{"compound": "monoclinic C₁₁H₇N", "space_group": "P2₁", "system": "at 3 GPa", "method": "HSE06+D3", "computed VBM–CBM gap [eV]": 3.20}